Calculated properties

Task: estimate the HSE06 result for Au₂SiS₃ (Cc).
Answer: calculated E_g^dir 3.112 eV and harmonic mean of the directional hole effective masses 0.731 m₀